First-principles data

| formula | space group | theory | energy of formation [eV/atom] |
|---|---|---|---|
| FeRh4ZnIn2 | P4/mmm | DFT-r2SCAN | -0.4 |